Computed values

Formula, Space group, System, Theory, Remark, Result
orthorhombic TiSi₂ (titanium disilicide), Fddd, "W on the Ti site, with a the shortest axis and c the longest", r2SCAN + defect scattering theory, not checked against measurements, residual resistivity in the dilute limit (averaged over directions) 5.73 μΩ cm per at.%; residual resistivity in the dilute limit (along a) 5.55 μΩ cm per at.%; residual resistivity in the dilute limit (along b) 5.54 μΩ cm per at.%; residual resistivity in the dilute limit (along c) 6.09 μΩ cm per at.%
CoSi2, Fm-3m, Nb on Si's site, RPBE + defect scattering theory, not checked against measurements, residual resistivity in the dilute limit 12.1 μΩ cm per at.%